LuNi2Ge2 [I4/mmm] by DFT (PBEsol) (remark: not checked against measurements) -> Fermi surface area summed over both spins 29.3 Å⁻², mean Fermi velocity 5.28 ×10⁵ m/s, density of states at the Fermi level 0.644 states/(eV atom)
SrAg2Si2 [I4/mmm] by r2SCAN meta-GGA (remark: not checked against measurements) -> Fermi surface area summed over both spins 19.8 Å⁻², mean Fermi velocity 9.05 ×10⁵ m/s, density of states at the Fermi level 0.276 states/(eV atom)
YRh2Si2 [I4/mmm] by HSE06 hybrid DFT (remark: not checked against measurements) -> Fermi surface area summed over both spins 18.6 Å⁻², mean Fermi velocity 7.29 ×10⁵ m/s, density of states at the Fermi level 0.355 states/(eV atom)
B2 PdBe by HSE06 hybrid DFT (remark: not checked against measurements; the lattice has imaginary phonons at 295 K in one or more functionals) -> Fermi surface area summed over both spins 36.2 Å⁻², mean Fermi velocity 10.0 ×10⁵ m/s, density of states at the Fermi level 0.432 states/(eV atom)
hexagonal ReB2 [P63/mmc] by LAK (remark: not checked against measurements) -> Fermi surface area summed over both spins 27.7 Å⁻², mean Fermi velocity 8.77 ×10⁵ m/s, density of states at the Fermi level 0.198 states/(eV atom)
OsSi [Pm-3m] by TASK (remark: not checked against measurements) -> Fermi surface area summed over both spins 16.7 Å⁻², mean Fermi velocity 13.4 ×10⁵ m/s, density of states at the Fermi level 0.106 states/(eV atom)
Li2AuIn [F-43m] by HSE06 hybrid DFT (remark: not checked against measurements) -> Fermi surface area summed over both spins 31.3 Å⁻², mean Fermi velocity 12.7 ×10⁵ m/s, density of states at the Fermi level 0.269 states/(eV atom)
indium (In) [I4/mmm] by r2SCAN meta-GGA (remark: not checked against measurements) -> Fermi surface area summed over both spins 41.4 Å⁻², mean Fermi velocity 17.1 ×10⁵ m/s, density of states at the Fermi level 0.402 states/(eV atom)
fluorite-type PtIn2 by HSE06 hybrid DFT (remark: not checked against measurements) -> Fermi surface area summed over both spins 32.5 Å⁻², mean Fermi velocity 13.8 ×10⁵ m/s, density of states at the Fermi level 0.332 states/(eV atom)
Sc3MgRu2 [P4/mmm] by r2SCAN meta-GGA (remark: not checked against measurements) -> Fermi surface area summed over both spins 24.9 Å⁻², mean Fermi velocity 5.57 ×10⁵ m/s, density of states at the Fermi level 0.574 states/(eV atom)
Zr2Al [I4/mcm] by HSE06 hybrid DFT (remark: not checked against measurements) -> Fermi surface area summed over both spins 21.9 Å⁻², mean Fermi velocity 4.45 ×10⁵ m/s, density of states at the Fermi level 0.724 states/(eV atom)
body-centered cubic magnesium metal by HSE06 hybrid DFT (remark: not checked against measurements; the lattice has imaginary phonons at 295 K in one or more functionals) -> Fermi surface area summed over both spins 35.3 Å⁻², mean Fermi velocity 13.9 ×10⁵ m/s, density of states at the Fermi level 0.367 states/(eV atom)
ordered Mg0.5Zn0.5Ag [Fm-3m] by RPBE (remark: not checked against measurements) -> Fermi surface area summed over both spins 33.4 Å⁻², mean Fermi velocity 13.5 ×10⁵ m/s, density of states at the Fermi level 0.279 states/(eV atom)
TiCr2 [Fd-3m] by DFT (PBEsol) (remark: not checked against measurements) -> Fermi surface area summed over both spins 25.4 Å⁻², mean Fermi velocity 4.46 ×10⁵ m/s, density of states at the Fermi level 0.524 states/(eV atom)
CaCu2Ge2 [I4/mmm] by DFT (PBEsol) (remark: not checked against measurements) -> Fermi surface area summed over both spins 25.1 Å⁻², mean Fermi velocity 9.04 ×10⁵ m/s, density of states at the Fermi level 0.298 states/(eV atom)
orthorhombic ScRuSi by RPBE (remark: not checked against measurements) -> Fermi surface area summed over both spins 22.2 Å⁻², mean Fermi velocity 2.72 ×10⁵ m/s, density of states at the Fermi level 0.936 states/(eV atom)
θ-CuGa2 by RPBE (remark: not checked against measurements) -> Fermi surface area summed over both spins 31.7 Å⁻², mean Fermi velocity 11.9 ×10⁵ m/s, density of states at the Fermi level 0.285 states/(eV atom)
L12 TiIr3 [Pm-3m] by r2SCAN meta-GGA (remark: not checked against measurements) -> Fermi surface area summed over both spins 38.0 Å⁻², mean Fermi velocity 5.92 ×10⁵ m/s, density of states at the Fermi level 0.712 states/(eV atom)
B2 RhZn by HSE06 hybrid DFT (remark: not checked against measurements) -> Fermi surface area summed over both spins 41.7 Å⁻², mean Fermi velocity 9.64 ×10⁵ m/s, density of states at the Fermi level 0.370 states/(eV atom)
L12 ScIr3 [Pm-3m] by LAK (remark: not checked against measurements) -> Fermi surface area summed over both spins 48.3 Å⁻², mean Fermi velocity 5.27 ×10⁵ m/s, density of states at the Fermi level 1.16 states/(eV atom)
Pd2B [Pnnm] by DFT (PBEsol) (remark: not checked against measurements) -> Fermi surface area summed over both spins 25.8 Å⁻², mean Fermi velocity 7.93 ×10⁵ m/s, density of states at the Fermi level 0.269 states/(eV atom)
Ta3B2 [P4/mbm] by LAK (remark: not checked against measurements) -> Fermi surface area summed over both spins 19.8 Å⁻², mean Fermi velocity 7.12 ×10⁵ m/s, density of states at the Fermi level 0.237 states/(eV atom)
LuNi4B [P6/mmm] by DFT (PBEsol) (remark: not checked against measurements) -> Fermi surface area summed over both spins 20.8 Å⁻², mean Fermi velocity 4.25 ×10⁵ m/s, density of states at the Fermi level 0.383 states/(eV atom)
D019 Ni3Sn by DFT (PBEsol) (remark: not checked against measurements) -> Fermi surface area summed over both spins 24.3 Å⁻², mean Fermi velocity 4.14 ×10⁵ m/s, density of states at the Fermi level 0.530 states/(eV atom)
β-LiPb [Pm-3m] by LAK (remark: not checked against measurements; the lattice has imaginary phonons at 295 K in one or more functionals) -> Fermi surface area summed over both spins 36.5 Å⁻², mean Fermi velocity 15.9 ×10⁵ m/s, density of states at the Fermi level 0.319 states/(eV atom)